Relaxed structures from a DFT study of an O vacancy near the interface of Al2O3 on Ge(001)

They can include metastable forms and reference structures, such as a clean host or a free molecule. Learned potentials proposed many of the starting structures, and made any amorphous part.

A periodic cell (Al52Ge96H4O89, charge +2), relaxed in r2SCAN:
241
Lattice="11.3521 0 0 0 11.3521 0 0.9681 0.4424 29.8057" pbc="T T T"
O 8.53 8.729 0.109
Ge 4.983 10.539 0.373
Ge 2.031 1.971 0.496
Ge 4.353 4.252 0.493
Ge 7.417 1.426 0.583
Ge 10.579 4.888 0.784
Ge 1.069 6.53 0.852
Ge 7.436 7.445 0.913
Ge 9.867 9.745 0.909
Ge 3.331 0.315 1.851
Ge 5.956 2.94 1.88
Ge 0.293 3.035 1.942
Ge 3.056 5.737 2.011
Ge 5.794 8.825 1.994
Ge 8.836 5.861 2.149
Ge 0.238 8.493 2.07
Ge 8.73 0.12 2.153
Ge 1.75 10.136 3.223
Ge 10.258 1.564 3.394
Ge 7.318 4.396 3.373
Ge 4.454 7.266 3.361
Ge 4.616 1.6 3.469
Ge 1.74 4.307 3.503
Ge 7.313 10.044 3.533
Ge 10.191 7.253 3.637
Ge 0.347 0.145 4.778
Ge 8.786 2.986 4.798
Ge 5.926 5.857 4.789
Ge 3.071 8.702 4.782
Ge 5.957 0.155 4.912
Ge 3.159 2.942 4.911
Ge 0.303 5.764 4.897
Ge 8.758 8.679 4.966
Ge 1.722 1.529 6.293
Ge 7.399 1.58 6.286
Ge 4.549 4.436 6.265
Ge 10.198 4.377 6.272
Ge 7.336 7.218 6.302
Ge 1.689 7.263 6.259
Ge 4.505 10.076 6.258
Ge 10.242 10.122 6.261
Ge 3.128 0.123 7.714
Ge 8.83 0.173 7.698
Ge 0.274 2.967 7.678
Ge 5.97 3.012 7.685
Ge 3.123 5.848 7.675
Ge 8.792 5.805 7.69
Ge 0.264 8.665 7.685
Ge 5.924 8.668 7.683
Ge 4.553 1.576 9.116
Ge 10.236 1.576 9.132
Ge 1.695 4.413 9.092
Ge 7.399 4.393 9.12
Ge 10.195 7.239 9.123
Ge 4.527 7.254 9.107
Ge 1.695 10.067 9.1
Ge 7.376 10.085 9.088
Ge 6.007 0.179 10.534
Ge 3.089 2.974 10.526
Ge 8.809 2.977 10.545
Ge 5.976 5.843 10.482
Ge 11.642 5.829 10.542
Ge 3.093 8.653 10.512
Ge 8.764 8.662 10.536
Ge 11.667 11.504 10.512
Ge 4.547 4.435 11.858
Ge 4.518 10.095 11.868
Ge 10.207 10.127 11.888
Ge 1.687 1.546 12.003
Ge 7.441 1.565 12.014
Ge 10.246 4.372 11.959
Ge 7.33 7.235 11.974
Ge 1.688 7.281 11.984
Ge 5.946 3.051 13.295
Ge 3.177 5.84 13.313
Ge 8.808 5.795 13.334
Ge 5.865 8.705 13.331
Ge 11.59 8.762 13.346
Ge 3.159 11.46 13.375
Ge 8.942 11.512 13.437
Ge 11.567 2.897 13.458
Ge 4.699 1.49 14.717
Ge 1.815 4.33 14.667
Ge 10.166 7.311 14.716
Ge 7.355 10.092 14.659
Ge 7.464 4.302 14.777
Ge 4.484 7.283 14.831
Ge 1.645 10.16 14.853
Ge 10.162 1.633 15.136
Ge 11.727 5.865 15.849
Ge 6.481 0.51 16.023
Ge 6.239 6.021 15.977
Ge 3.169 2.791 16.078
Ge 8.5 8.527 16.087
Ge 2.702 8.416 16.209
Ge 8.006 2.453 16.367
Ge 0.632 0.444 16.494
O 7.469 7.154 16.753
O 1.447 7.072 16.861
O 1.875 1.838 17.07
H 11.049 5.192 17.063
O 6.453 3.099 17.397
H 5.979 11.563 17.423
O 8.994 9.405 17.5
O 5.862 9.041 17.625
O 3.65 3.493 17.669
O 5.625 5.842 17.686
O 2.978 9.177 17.752
O 11.713 10.969 18.01
O 8.8 2.295 18.076
Al 6.298 7.482 18.339
Al 5.342 4.181 18.403
Al 1.996 3.067 18.547
Al 1.073 6.657 18.575
Al 4.472 9.234 18.619
O 11.572 3.014 18.929
O 1.85 5.064 18.883
Al 7.179 2.463 19.022
Al 8.511 9.374 19.157
Al 11.762 9.858 19.336
O 5.814 1.463 19.412
O 10.88 6.108 19.423
Al 10.002 2.191 19.475
O 7.652 7.82 19.499
O 0.952 8.163 19.451
O 6.848 4.085 19.631
O 4.882 7.789 19.56
O 4.529 4.598 19.948
O 10.127 9.216 19.943
O 4.418 10.487 19.898
O 7.658 10.684 20.001
Al 11.409 4.494 20.054
O 2.58 2.922 20.248
Al 5.982 11.363 20.24
O 8.222 1.92 20.405
Al 2.879 4.862 20.397
O 10.312 0.598 20.456
Al 10.633 7.572 20.453
O 10.052 3.596 20.715
O 1.401 10.693 20.688
Al 5.972 4.534 21.082
Al 3.136 10.487 21.128
Al 7.398 7.385 21.213
Al 8.615 0.32 21.292
O 1.233 4.926 21.34
O 3.219 6.459 21.261
Al 4.697 7.54 21.309
O 6.058 6.264 21.455
Al 11.559 0.332 21.661
Al 8.729 3.061 21.694
O 9.091 7.17 21.663
Al 2.48 2.218 21.83
O 6.301 8.614 21.915
O 11.539 7.399 21.987
O 3.565 9.016 22.046
O 3.443 0.669 22.069
Al 1.694 6.467 22.13
O 6.203 11.482 22.061
O 0.834 1.818 22.335
O 7.743 4.346 22.283
O 5.345 3.588 22.464
O 8.555 10.273 22.539
O 9.004 1.543 22.611
Al 6.818 9.899 22.973
Al 10.144 7.111 23.075
O 11.276 10.772 23.149
Al 4.891 0.679 23.16
O 2.614 3.258 23.258
Al 6.807 4.107 23.739
Al 4.24 3.55 23.846
O 2.021 6.48 23.785
Al 3.794 9.02 23.812
Al 9.736 10.162 23.916
O 5.055 10.428 24.002
Al 0.841 2.67 24.05
O 10.491 5.739 24.158
O 9.976 8.404 24.227
Al 8.881 1.739 24.362
O 4.67 1.891 24.399
O 7.238 2.487 24.39
O 10.288 2.913 24.356
O 4.585 7.619 24.352
O 5.3 4.821 24.618
Al 1.003 10.868 24.588
O 7.093 9.263 24.708
O 2.506 9.925 24.659
Al 0.853 5.811 24.776
O 8.966 11.407 24.936
O 1.324 1.211 25.006
O 1.035 4.119 25.194
Al 9.731 4.444 25.197
O 7.967 4.633 25.223
Al 5.008 6.401 25.498
O 11.19 10.019 25.619
Al 5.848 10.242 25.679
Al 7.675 8.22 25.999
Al 10.782 8.203 26.015
Al 7.279 3.177 26.103
O 6.459 0.42 26.235
Al 4.882 1.693 26.216
O 12.028 6.866 26.175
Al 3.093 10.068 26.418
O 3.668 0.442 26.465
O 8.601 2.077 26.476
O 6.43 7.036 26.514
O 9.18 7.526 26.523
O 3.232 2.867 26.571
Al 8.269 11.49 26.641
Al 2.112 1.447 26.746
O 3.83 5.891 26.747
O 4.763 9.475 26.751
O 5.777 3.044 26.897
Al 11.993 3.953 26.943
O 10.252 4.15 26.871
O 2.617 8.465 27.039
O 8.01 9.671 27.145
O 1.593 11.002 27.221
O 11.876 2.25 27.35
Al 2.176 6.742 27.289
Al 11.201 10.561 27.464
O 9.855 11.683 27.541
Al 10.036 2.201 27.609
Al 3.551 4.279 27.554
O 10.837 8.859 27.738
O 1.827 4.931 27.755
Al 9.137 8.58 28.12
Al 6.388 6.885 28.341
Al 3.804 8.561 28.471
H 5.532 10.469 28.824
O 2.518 1.412 28.925
O 6.149 5.252 28.881
O 2.61 7.171 29
O 8.022 7.42 28.978
Al 2.061 11.081 28.991
O 5.259 7.904 29.085
O 9.417 2.609 29.2
H 11.007 5.077 29.191
O 3.946 3.757 29.349
O 11.694 10.88 29.315
O 3.212 9.927 29.388
O 7.298 0.689 29.593

A periodic cell (Al52Ge96H4O89, charge +2), relaxed in r2SCAN:
241
Lattice="11.3521 0 0 0 11.3521 0 0.9681 0.4424 29.8057" pbc="T T T"
O 8.552 8.727 0.109
Ge 5.003 10.546 0.384
Ge 2.06 1.976 0.519
Ge 4.388 4.253 0.481
Ge 7.445 1.399 0.652
Ge 10.584 4.88 0.761
Ge 1.078 6.523 0.854
Ge 7.456 7.44 0.908
Ge 9.896 9.736 0.916
Ge 3.356 0.317 1.871
Ge 5.967 2.931 1.895
Ge 0.292 3.03 1.931
Ge 3.074 5.728 2.002
Ge 5.809 8.814 1.992
Ge 8.853 5.85 2.145
Ge 0.25 8.476 2.086
Ge 8.746 0.08 2.194
Ge 1.761 10.127 3.226
Ge 10.271 1.554 3.396
Ge 7.33 4.392 3.374
Ge 4.465 7.256 3.355
Ge 4.632 1.594 3.489
Ge 1.75 4.291 3.49
Ge 10.197 7.237 3.643
Ge 7.322 10.008 3.553
Ge 0.356 0.133 4.779
Ge 8.793 2.972 4.793
Ge 5.932 5.845 4.786
Ge 3.08 8.687 4.776
Ge 5.97 0.137 4.917
Ge 3.159 2.93 4.913
Ge 0.315 5.746 4.89
Ge 8.764 8.65 4.98
Ge 1.724 1.514 6.294
Ge 7.408 1.565 6.283
Ge 4.552 4.423 6.259
Ge 10.206 4.36 6.264
Ge 1.696 7.247 6.251
Ge 7.337 7.196 6.307
Ge 4.51 10.058 6.253
Ge 10.247 10.107 6.258
Ge 8.832 0.154 7.694
Ge 0.271 2.949 7.673
Ge 5.968 2.993 7.675
Ge 3.125 5.831 7.668
Ge 8.794 5.78 7.683
Ge 0.268 8.647 7.675
Ge 5.925 8.65 7.68
Ge 3.129 11.452 7.705
Ge 4.551 1.55 9.1
Ge 10.231 1.557 9.125
Ge 1.694 4.394 9.081
Ge 7.397 4.372 9.108
Ge 4.525 7.237 9.099
Ge 10.196 7.219 9.106
Ge 1.693 10.049 9.093
Ge 7.374 10.068 9.083
Ge 5.997 0.157 10.527
Ge 3.08 2.939 10.504
Ge 8.795 2.951 10.534
Ge 5.976 5.823 10.465
Ge 11.635 5.808 10.526
Ge 3.089 8.633 10.503
Ge 8.769 8.641 10.519
Ge 11.661 11.485 10.502
Ge 4.543 4.396 11.817
Ge 10.24 4.341 11.936
Ge 4.507 10.076 11.863
Ge 10.206 10.105 11.876
Ge 1.677 1.523 11.995
Ge 7.424 1.545 12.007
Ge 7.338 7.212 11.95
Ge 1.674 7.263 11.965
Ge 5.921 3.031 13.285
Ge 3.149 5.779 13.25
Ge 8.812 5.766 13.308
Ge 5.874 8.679 13.301
Ge 11.589 8.753 13.341
Ge 11.544 2.87 13.445
Ge 3.134 11.431 13.373
Ge 8.93 11.491 13.416
Ge 1.786 4.311 14.646
Ge 7.349 10.078 14.645
Ge 4.651 1.483 14.707
Ge 4.462 7.219 14.727
Ge 10.169 7.281 14.683
Ge 7.447 4.295 14.751
Ge 1.625 10.146 14.876
Ge 10.132 1.604 15.118
Ge 11.762 5.889 15.845
Ge 6.21 6.009 15.931
Ge 6.448 0.511 15.986
Ge 8.526 8.509 16.048
Ge 3.099 2.769 16.074
Ge 2.77 8.386 16.129
Ge 7.983 2.453 16.331
Ge 0.571 0.422 16.525
O 7.384 7.2 16.711
O 1.503 7.079 16.841
O 1.783 1.858 17.076
H 11.063 5.238 17.058
O 6.383 3.117 17.372
H 5.936 11.55 17.381
O 3.462 9.209 17.484
O 9.085 9.272 17.494
O 3.565 3.509 17.644
O 5.638 5.823 17.65
O 8.736 2.332 18.039
O 11.647 10.988 18.052
O 6.392 9.174 18.155
Al 5.245 4.181 18.357
Al 6.395 7.347 18.409
Al 1.893 3.098 18.55
Al 1.009 6.742 18.574
Al 4.7 9.254 18.662
O 1.699 5.086 18.859
Al 7.085 2.438 18.963
O 11.468 3.038 18.958
Al 8.228 9.306 19.028
O 5.766 1.376 19.324
O 1.129 8.293 19.282
O 10.791 6.195 19.422
Al 11.644 9.817 19.362
Al 9.917 2.213 19.474
O 4.908 7.715 19.507
O 7.754 7.554 19.591
O 6.685 3.998 19.7
O 4.402 4.745 19.81
O 9.999 9.143 19.906
O 4.427 10.448 19.934
Al 11.29 4.541 20.041
O 7.656 10.658 20.042
O 2.516 2.987 20.229
Al 5.987 11.341 20.243
O 8.162 1.872 20.322
Al 2.762 4.896 20.346
O 10.307 0.653 20.496
Al 10.201 7.495 20.502
O 9.855 3.695 20.679
O 1.356 10.69 20.688
Al 5.687 4.456 21.086
Al 3.084 10.484 21.103
O 3.062 6.514 21.172
O 1.117 4.948 21.331
Al 7.253 7.258 21.288
Al 4.57 7.514 21.253
Al 8.631 11.649 21.265
O 5.864 6.195 21.526
Al 8.502 3.075 21.59
Al 11.622 0.419 21.651
O 8.911 7.048 21.841
Al 2.671 2.372 21.872
O 11.346 7.42 21.902
O 6.262 8.59 21.887
Al 1.533 6.535 22.04
O 3.53 9.005 22.032
O 3.431 0.656 22.058
O 4.636 3.388 22.095
O 6.205 11.47 22.052
O 0.94 1.879 22.321
O 7.361 4.179 22.323
O 8.858 1.606 22.559
O 8.567 10.295 22.561
Al 6.829 9.871 22.929
Al 4.872 0.632 23.114
Al 10.097 7.129 23.147
O 11.278 10.859 23.156
O 2.546 3.264 23.463
O 1.89 6.605 23.693
Al 4.244 3.518 23.807
Al 3.775 9.01 23.794
Al 9.759 10.212 23.923
Al 7.026 4.216 24.021
O 5.086 10.391 23.985
Al 0.878 2.67 24.052
O 10.442 5.771 24.218
Al 8.886 1.745 24.289
O 4.772 1.879 24.344
O 9.985 8.46 24.258
O 10.279 2.86 24.389
O 4.553 7.612 24.364
O 5.372 4.807 24.483
O 7.311 2.548 24.56
Al 1.024 10.907 24.583
O 7.137 9.19 24.664
O 2.542 9.974 24.661
Al 0.834 5.876 24.768
O 9.002 11.466 24.958
O 1.321 1.223 25.053
O 0.86 4.185 25.191
Al 9.925 4.384 25.324
O 8.106 4.655 25.419
Al 5.013 6.396 25.481
O 11.24 10.054 25.636
Al 5.927 10.151 25.631
Al 7.746 8.188 25.98
Al 10.819 8.254 26.024
Al 5.128 1.527 26.102
O 12.068 6.949 26.151
O 6.525 11.705 26.164
Al 7.336 3.186 26.305
Al 3.15 10.121 26.414
O 3.715 0.557 26.454
O 6.466 7.011 26.475
O 9.239 7.519 26.543
O 2.803 3.078 26.65
O 3.837 5.883 26.717
Al 8.339 11.506 26.688
Al 2.126 1.444 26.788
O 8.534 2.05 26.785
O 5.698 3.012 26.826
O 4.809 9.541 26.753
Al 12.202 3.829 26.971
O 10.378 4.032 26.996
O 2.686 8.5 27.039
O 8.04 9.661 27.114
Al 2.159 6.807 27.303
O 1.685 10.989 27.257
O 11.895 2.146 27.464
Al 11.273 10.579 27.49
Al 3.473 4.349 27.613
O 9.903 11.649 27.595
Al 10.091 2.207 27.734
O 10.878 8.88 27.75
O 1.777 5.067 27.826
Al 9.176 8.591 28.123
Al 6.431 6.866 28.317
Al 3.835 8.573 28.49
H 5.572 10.478 28.828
O 6.197 5.225 28.853
O 2.609 1.39 28.957
O 2.625 7.228 29.012
O 8.051 7.421 28.965
O 5.294 7.881 29.046
Al 2.127 11.073 29.035
H 10.984 5.065 29.183
O 11.759 10.871 29.345
O 9.537 2.583 29.364
O 3.952 3.784 29.355
O 3.282 9.927 29.443
O 7.323 0.696 29.608

A periodic cell (Al52Ge96H4O89), relaxed in r2SCAN:
241
Lattice="11.3521 0 0 0 11.3521 0 0.9681 0.4424 29.8057" pbc="T T T"
O 8.523 8.745 0.082
Ge 5.023 10.574 0.411
Ge 2.061 1.96 0.518
Ge 4.402 4.237 0.459
Ge 7.481 1.427 0.684
Ge 10.599 4.883 0.731
Ge 1.082 6.546 0.806
Ge 7.464 7.44 0.807
Ge 9.874 9.701 0.873
Ge 3.361 0.322 1.885
Ge 5.977 2.943 1.908
Ge 0.302 3.04 1.917
Ge 3.086 5.744 1.947
Ge 5.836 8.796 1.961
Ge 8.85 5.859 2.094
Ge 0.244 8.475 2.071
Ge 8.78 0.069 2.182
Ge 1.76 10.128 3.216
Ge 4.473 7.261 3.327
Ge 10.287 1.56 3.385
Ge 7.343 4.415 3.364
Ge 4.64 1.601 3.494
Ge 1.768 4.312 3.46
Ge 7.338 10.003 3.53
Ge 10.191 7.233 3.619
Ge 0.368 0.141 4.775
Ge 8.805 2.981 4.78
Ge 5.94 5.86 4.777
Ge 3.089 8.689 4.76
Ge 5.988 0.135 4.903
Ge 3.168 2.95 4.902
Ge 0.321 5.751 4.868
Ge 8.775 8.654 4.968
Ge 1.704 7.25 6.237
Ge 4.525 10.059 6.241
Ge 1.739 1.526 6.286
Ge 7.422 1.569 6.271
Ge 4.566 4.433 6.254
Ge 10.223 4.365 6.254
Ge 7.35 7.206 6.303
Ge 10.258 10.112 6.25
Ge 8.846 0.162 7.691
Ge 0.286 2.957 7.672
Ge 5.983 2.997 7.668
Ge 3.136 5.839 7.664
Ge 8.812 5.788 7.676
Ge 0.281 8.652 7.668
Ge 5.941 8.66 7.68
Ge 3.147 11.46 7.694
Ge 4.568 1.553 9.099
Ge 10.245 1.567 9.126
Ge 1.71 4.401 9.085
Ge 7.415 4.379 9.099
Ge 4.54 7.246 9.096
Ge 10.213 7.225 9.109
Ge 1.707 10.057 9.083
Ge 7.392 10.078 9.09
Ge 6.014 0.167 10.539
Ge 3.098 2.94 10.507
Ge 8.811 2.967 10.537
Ge 5.993 5.828 10.461
Ge 11.654 5.816 10.537
Ge 3.104 8.646 10.497
Ge 8.789 8.65 10.529
Ge 11.679 11.493 10.498
Ge 4.567 4.396 11.816
Ge 4.515 10.083 11.87
Ge 10.235 10.115 11.885
Ge 1.692 1.524 12.002
Ge 7.443 1.564 12.016
Ge 10.256 4.351 11.951
Ge 7.352 7.216 11.953
Ge 1.705 7.273 11.97
Ge 5.939 3.045 13.306
Ge 3.182 5.78 13.252
Ge 8.829 5.783 13.324
Ge 5.873 8.673 13.303
Ge 11.631 8.769 13.353
Ge 3.147 11.436 13.393
Ge 8.956 11.515 13.417
Ge 11.559 2.867 13.457
Ge 1.81 4.315 14.638
Ge 7.361 10.092 14.605
Ge 4.658 1.496 14.727
Ge 10.197 7.31 14.682
Ge 7.45 4.33 14.776
Ge 4.476 7.211 14.755
Ge 1.649 10.158 14.923
Ge 10.129 1.631 15.152
Ge 11.765 5.88 15.827
Ge 6.457 0.495 15.984
Ge 6.266 6.067 15.992
Ge 8.563 8.577 16.032
Ge 3.117 2.797 16.105
Ge 2.776 8.355 16.16
Ge 7.932 2.482 16.376
Ge 0.573 0.442 16.572
O 7.483 7.233 16.673
O 1.483 7.064 16.827
H 11.04 5.186 16.994
O 1.778 1.914 17.091
O 6.38 3.145 17.386
O 9.101 9.505 17.384
H 5.949 11.52 17.377
O 3.582 9.089 17.49
O 3.589 3.559 17.648
O 5.78 5.854 17.724
O 8.708 2.329 18.059
O 11.713 10.993 18.087
O 6.473 9.133 18.202
Al 5.252 4.231 18.402
Al 1.849 3.158 18.569
Al 0.979 6.758 18.589
Al 6.604 7.334 18.573
Al 4.783 9.148 18.71
O 1.693 5.097 18.811
Al 7.049 2.414 18.985
O 11.418 3.06 18.977
Al 8.347 9.361 18.99
O 5.771 1.284 19.229
O 1.264 8.319 19.206
O 10.741 6.2 19.331
O 8.151 7.565 19.389
Al 11.688 9.772 19.39
Al 9.875 2.215 19.527
O 5.081 7.662 19.616
O 6.614 3.956 19.746
O 4.376 4.792 19.836
O 10.053 9.157 19.848
O 4.45 10.388 19.925
Al 11.203 4.579 20.034
O 7.694 10.648 20.044
O 2.5 3.02 20.221
Al 6.011 11.291 20.218
O 8.11 1.879 20.345
Al 2.716 4.942 20.339
Al 9.759 7.42 20.343
O 10.261 0.688 20.546
O 9.777 3.728 20.682
O 1.35 10.693 20.698
Al 5.621 4.435 21.145
O 2.976 6.577 21.113
Al 3.089 10.471 21.087
O 1.064 4.975 21.281
Al 4.569 7.496 21.32
Al 8.545 11.651 21.34
Al 8.421 3.105 21.602
Al 11.612 0.436 21.65
O 11.142 7.362 21.714
O 5.666 6.102 21.789
Al 2.712 2.387 21.861
Al 1.395 6.628 21.922
O 8.731 6.948 21.859
O 3.436 0.655 22.012
O 3.503 8.997 22.012
O 6.246 11.511 21.996
O 4.574 3.292 22.066
O 6.212 8.482 22.154
O 0.953 1.898 22.312
O 7.282 4.189 22.36
Al 7.063 6.954 22.501
O 8.809 1.655 22.574
O 8.49 10.332 22.671
Al 4.89 0.599 23.065
Al 10.021 7.101 23.058
Al 6.744 9.868 23.113
O 11.255 10.899 23.158
O 2.557 3.256 23.483
O 1.701 6.723 23.588
Al 4.27 3.452 23.807
Al 3.836 9.07 23.764
O 5.09 10.382 23.879
Al 0.884 2.69 24.04
Al 9.744 10.246 23.97
Al 7.071 4.461 24.097
O 10.375 5.783 24.227
O 10.037 8.465 24.161
O 4.808 1.828 24.319
Al 8.86 1.808 24.286
O 10.274 2.887 24.42
O 4.42 7.587 24.37
O 5.303 4.759 24.516
O 7.351 2.702 24.605
O 2.569 10.016 24.642
Al 1.03 10.912 24.563
Al 12.123 5.925 24.72
O 7.133 9.139 24.828
O 9.014 11.555 25.01
O 1.305 1.236 25.05
O 0.857 4.235 25.172
Al 7.638 7.419 25.237
Al 9.928 4.4 25.369
Al 4.894 6.338 25.427
O 8.125 4.72 25.605
O 11.207 10.069 25.593
Al 10.708 8.25 25.924
Al 5.161 1.465 26.061
O 12.008 6.971 26.142
O 6.564 11.729 26.202
Al 6.414 9.964 26.27
Al 7.291 3.233 26.355
O 6.352 6.86 26.417
O 9.018 7.633 26.352
Al 3.229 10.143 26.364
O 3.709 0.575 26.463
O 2.753 3.091 26.647
O 3.763 5.87 26.705
Al 2.108 1.437 26.758
O 5.637 2.985 26.822
Al 8.379 11.671 26.753
O 8.496 2.148 26.945
O 4.866 9.59 26.946
Al 0.895 3.841 26.951
O 10.425 4.055 27.032
O 2.743 8.502 26.96
O 1.679 10.969 27.226
Al 2.135 6.829 27.266
O 7.901 9.955 27.332
Al 11.249 10.555 27.441
O 11.925 2.173 27.491
Al 3.458 4.341 27.603
O 10.687 8.886 27.646
O 9.976 11.739 27.587
Al 10.133 2.271 27.774
O 1.767 5.083 27.858
Al 8.956 8.634 27.896
Al 6.406 6.807 28.233
Al 3.889 8.607 28.417
O 6.244 5.172 28.843
O 8.01 7.433 28.877
H 5.542 10.542 28.861
O 2.596 1.355 28.994
O 2.562 7.311 28.968
O 5.264 7.777 29.029
Al 2.131 11.029 28.993
H 10.981 5.051 29.166
O 11.767 10.77 29.301
O 9.619 2.605 29.442
O 3.953 3.77 29.356
O 3.302 9.912 29.443
O 7.323 0.751 29.658

A periodic cell (Al52Ge96H4O89, charge +2), relaxed in r2SCAN:
241
Lattice="11.3521 0 0 0 11.3521 0 0.9681 0.4424 29.8057" pbc="T T T"
O 8.559 8.849 0.151
Ge 4.521 4.265 0.369
Ge 2.167 1.995 0.469
Ge 5.092 10.603 0.463
Ge 7.53 1.444 0.73
Ge 10.671 4.91 0.729
Ge 1.176 6.539 0.811
Ge 7.513 7.473 0.88
Ge 9.948 9.759 1.04
Ge 3.409 0.363 1.9
Ge 0.372 3.048 1.883
Ge 6.032 2.984 1.906
Ge 3.178 5.734 1.936
Ge 5.882 8.83 2.018
Ge 8.923 5.877 2.106
Ge 0.339 8.465 2.099
Ge 8.799 0.113 2.279
Ge 1.81 10.161 3.236
Ge 4.51 7.274 3.348
Ge 10.347 1.608 3.407
Ge 1.823 4.317 3.448
Ge 7.394 4.444 3.372
Ge 4.684 1.648 3.502
Ge 10.248 7.248 3.64
Ge 7.363 10.027 3.597
Ge 0.405 0.168 4.791
Ge 8.846 3.016 4.796
Ge 5.981 5.88 4.789
Ge 3.12 8.709 4.777
Ge 6.003 0.171 4.934
Ge 3.2 2.971 4.918
Ge 0.371 5.758 4.874
Ge 8.818 8.664 4.995
Ge 1.727 7.271 6.249
Ge 1.768 1.549 6.304
Ge 7.45 1.603 6.284
Ge 10.254 4.393 6.272
Ge 4.592 4.461 6.263
Ge 7.376 7.223 6.322
Ge 4.539 10.088 6.263
Ge 10.287 10.139 6.264
Ge 3.16 0.131 7.719
Ge 8.861 0.183 7.698
Ge 0.303 2.974 7.684
Ge 6 3.023 7.679
Ge 8.829 5.806 7.695
Ge 3.154 5.861 7.672
Ge 0.296 8.671 7.68
Ge 5.953 8.679 7.687
Ge 4.577 1.59 9.113
Ge 10.254 1.588 9.134
Ge 1.718 4.426 9.09
Ge 7.419 4.402 9.118
Ge 4.544 7.269 9.106
Ge 10.215 7.252 9.121
Ge 1.716 10.075 9.097
Ge 7.394 10.103 9.088
Ge 6.014 0.187 10.535
Ge 3.099 2.978 10.522
Ge 8.809 2.978 10.546
Ge 5.983 5.849 10.474
Ge 11.652 5.834 10.537
Ge 3.101 8.658 10.512
Ge 8.77 8.669 10.53
Ge 11.677 11.506 10.504
Ge 4.545 4.445 11.852
Ge 10.245 4.377 11.948
Ge 4.514 10.107 11.866
Ge 10.21 10.134 11.875
Ge 1.685 1.549 11.996
Ge 7.432 1.575 12.018
Ge 7.323 7.246 11.965
Ge 1.685 7.287 11.98
Ge 5.919 3.053 13.298
Ge 3.161 5.838 13.306
Ge 8.798 5.802 13.313
Ge 5.849 8.712 13.328
Ge 11.575 8.765 13.338
Ge 11.547 2.89 13.445
Ge 3.138 11.455 13.375
Ge 8.936 11.514 13.419
Ge 7.345 10.108 14.639
Ge 4.647 1.498 14.722
Ge 1.78 4.33 14.651
Ge 10.137 7.322 14.701
Ge 7.436 4.33 14.754
Ge 4.441 7.3 14.823
Ge 1.605 10.167 14.857
Ge 10.122 1.635 15.121
Ge 11.676 5.854 15.829
Ge 6.211 6.049 15.941
Ge 6.452 0.524 15.989
Ge 3.077 2.771 16.081
Ge 8.472 8.542 16.078
Ge 2.624 8.4 16.213
Ge 7.962 2.481 16.322
Ge 0.548 0.424 16.511
O 7.421 7.186 16.727
O 1.367 7.058 16.866
H 10.974 5.162 17.019
O 1.756 1.849 17.08
O 6.361 3.173 17.352
H 5.991 11.574 17.4
O 8.948 9.386 17.516
O 3.54 3.498 17.649
O 5.582 5.865 17.637
O 5.748 9.04 17.599
O 2.866 9.158 17.762
O 8.691 2.329 18.035
O 11.614 10.927 18.014
Al 5.215 4.218 18.336
Al 6.203 7.493 18.318
Al 1.857 3.084 18.558
Al 0.948 6.628 18.573
Al 4.368 9.227 18.609
Al 7.022 2.437 18.931
O 1.696 5.033 18.868
O 11.429 2.983 18.991
O 5.704 1.352 19.203
Al 8.43 9.341 19.163
O 10.752 6.084 19.412
Al 11.66 9.817 19.353
Al 9.842 2.172 19.486
O 7.542 7.8 19.49
O 0.842 8.118 19.479
O 4.794 7.791 19.554
O 6.648 3.981 19.717
O 4.368 4.777 19.778
O 4.317 10.471 19.882
O 10.024 9.178 19.98
O 7.568 10.633 19.988
Al 11.235 4.47 20.081
O 2.477 2.963 20.238
Al 5.898 11.333 20.158
O 8.057 1.863 20.307
Al 2.748 4.856 20.378
O 10.164 0.623 20.501
Al 10.506 7.521 20.466
O 9.794 3.647 20.691
O 1.293 10.674 20.675
Al 5.642 4.51 21.066
Al 3.032 10.486 21.105
Al 7.259 7.341 21.199
Al 8.402 0.321 21.325
O 3.054 6.453 21.254
Al 4.54 7.514 21.285
O 1.075 4.916 21.353
Al 8.387 3.092 21.546
O 5.889 6.238 21.456
Al 11.479 0.369 21.632
O 8.959 6.971 21.581
Al 2.54 2.318 21.866
O 6.198 11.597 21.93
O 3.363 0.667 22.023
O 6.277 8.59 21.986
O 3.461 8.987 21.998
O 4.551 3.493 22.065
O 11.366 7.39 22.058
Al 1.546 6.452 22.152
O 0.824 1.823 22.313
O 7.312 4.185 22.362
O 8.733 1.657 22.558
O 8.4 10.386 22.667
Al 4.853 0.65 23.021
Al 9.931 7.011 23.056
Al 6.689 9.89 23.096
O 11.121 10.787 23.098
O 2.472 3.163 23.471
Al 3.828 9.069 23.746
Al 4.174 3.524 23.764
O 1.925 6.455 23.8
O 5.035 10.417 23.797
Al 9.618 10.11 23.993
Al 0.793 2.585 24.056
Al 7 4.168 24.051
O 9.175 8.231 24.053
Al 8.827 1.714 24.268
O 4.772 1.895 24.269
O 10.382 5.778 24.271
O 4.551 7.623 24.297
O 10.219 2.81 24.428
O 5.354 4.786 24.449
Al 0.917 10.742 24.497
O 2.504 9.925 24.63
O 7.284 2.529 24.691
Al 12.12 5.848 24.835
O 7.043 9.316 24.893
O 1.174 1.078 25.031
O 9 11.504 25.07
O 12.134 4.135 25.187
O 11.074 9.645 25.25
Al 9.926 4.328 25.365
Al 5.055 6.397 25.376
Al 7.976 7.904 25.416
O 8.09 4.655 25.454
Al 5.059 1.498 26.013
O 3.651 0.507 26.347
O 6.497 0.471 26.324
O 12.077 6.852 26.295
O 6.626 6.953 26.264
Al 10.98 8.24 26.327
Al 3.174 10.076 26.349
Al 7.226 3.248 26.402
Al 6.36 10.067 26.38
O 2.794 2.996 26.503
O 9.268 7.784 26.585
Al 2.078 1.373 26.681
O 3.977 5.818 26.661
O 5.485 3.094 26.783
Al 8.348 11.734 26.812
O 2.764 8.418 26.933
O 8.443 2.213 27.044
Al 0.97 3.797 26.965
O 10.443 4.055 27.046
O 4.818 9.605 26.95
Al 2.342 6.685 27.291
O 1.642 10.935 27.278
Al 3.755 4.153 27.424
O 7.91 9.997 27.369
O 11.938 2.137 27.492
O 9.943 0.463 27.649
Al 10.122 2.362 27.824
O 1.986 4.962 27.793
O 10.857 9.126 27.844
Al 11.299 10.808 27.849
Al 9.07 8.828 28.113
Al 6.581 6.828 28.154
Al 3.947 8.579 28.393
O 6.388 5.173 28.724
O 2.753 1.378 28.917
O 8.11 7.509 28.921
O 5.384 7.776 28.875
H 5.584 10.546 28.93
O 2.703 7.242 28.968
H 11.102 5.133 29.131
Al 2.26 11.076 29.055
O 4.124 3.729 29.279
O 3.339 9.86 29.43
O 9.678 2.642 29.502
O 11.885 11.021 29.534
O 7.396 0.76 29.663
